Calculated properties

According to PET-OMat-S (machine-learned potential), tetragonal Co4Ni3Ga in I4/mmm, no. 139 (+0.5% biaxial strain parallel to (001)) has a strain energy per atom of 0.413 meV per atom and an average in-plane stress (tensile positive) of 1.167 GPa.

At the DFT (PBEsol) level, In4AlPAs4 in Cm (+1% biaxial strain in the (001) plane) shows a strain energy per atom of 1.599 meV per atom and an average in-plane stress (tensile positive) of 0.966 GPa.

At the DFT (r2SCAN) level, stannite Cu2ZnSnSe4 (+6.75% shear, axes [110] and [001]) shows a strain energy per atom of 12.10 meV per atom and a σ_shear of 2.476 GPa.

According to DFT (r2SCAN), BC2V6 in R-3 (+1% biaxial strain in the (0001) plane, other dimensions held) (remark: doubtful) has a strain energy per atom of 3.753 meV per atom.

According to PBEsol+D3, chalcopyrite AgAlS2 in I-42d (+2% biaxial strain in the (100) plane, other dimensions held) has a strain energy per atom of 8.167 meV per atom and an average in-plane stress (tensile positive) of 2.998 GPa.

According to PET-OMat-S+D3(BJ) (machine-learned potential), monoclinic Mo3S4Se2 in Cm, no. 8 (-1.5% biaxial strain parallel to (001)) has a strain energy per atom of 3.393 meV per atom and an average in-plane stress (tensile positive) of -2.051 GPa.

At the PET-OMat-S (machine-learned potential) level, orthorhombic PbSiGe2 in Amm2, no. 38 ([100] axis strained uniaxially by +1.6%) shows a strain energy per atom of 1.347 meV per atom and an axial stress under uniaxial loading (tensile positive) of 1.008 GPa.

According to MACE-MPA-0 (machine-learned potential), cubic FeZn6 in Fm-3m, no. 225 (+1% biaxial strain parallel to (111)) has a strain energy per atom of 1.647 meV per atom and an average in-plane stress (tensile positive) of 1.719 GPa.

According to MACE-MPA-0+D3(BJ) (machine-learned potential), hexagonal LaYO3 in P-6m2, no. 187 (-0.8% biaxial strain parallel to (0001)) has a strain energy per atom of 1.780 meV per atom and an average in-plane stress (tensile positive) of -1.749 GPa.

According to PET-OMAD-S (machine-learned potential), tetragonal MoPt3Cu2 in P4/mmm, no. 123 (+1% equibiaxial strain in (001), other strain components zero) has a strain energy per atom of 3.980 meV per atom and an average in-plane stress (tensile positive) of 4.518 GPa.

According to hybrid DFT (HSE06), monoclinic ordered InZrSe1.5S1.5 in Pm, no. 6 (+2% biaxial strain parallel to (001)) (remark: doubtful) has a strain energy per atom of 5.039 meV per atom.

At the SevenNet-l3i5 (machine-learned potential) level, orthorhombic CsErCdTe3 in Cmcm, no. 63 ([001] axis strained uniaxially by +0.75%) shows a strain energy per atom of 0.243 meV per atom and an axial stress under uniaxial loading (tensile positive) of 0.267 GPa.

At the DFT (r2SCAN) level, rhombohedral ordered Sn0.2Ge0.8S0.6Te0.4 in R3m, no. 160 (+2.4% biaxial strain parallel to (0001)) shows a strain energy per atom of 7.256 meV per atom and an average in-plane stress (tensile positive) of 1.976 GPa.

At the rVV10 level, C8H14O4 in P1 (+1% biaxial strain in the (010) plane, other dimensions held) shows a strain energy per atom of 0.200 meV per atom and an average in-plane stress (tensile positive) of 0.393 GPa.

According to MACE-MPA-0 (machine-learned potential), cubic CrC in Fm-3m, no. 225 (-3% equibiaxial strain in (001), other strain components zero) has a strain energy per atom of 45.82 meV per atom and an average in-plane stress (tensile positive) of -34.09 GPa.

At the DFT (PBEsol) level, InF3 in R-3c (-1% biaxial strain in the (0001) plane) (remark: doubtful: the pseudopotential, basis or grid may have caused an error) shows a strain energy per atom of 0.442 meV per atom and an average in-plane stress (tensile positive) of -0.149 GPa.